First-principles data

compound; symmetry; case; theory; ε(2-/0) − E_v [eV]; E_c − ε(2-/0) [eV]
γ-Y2Si2O7; P21/c; interstitial Si; hybrid DFT (HSE06); 5.13; 1.60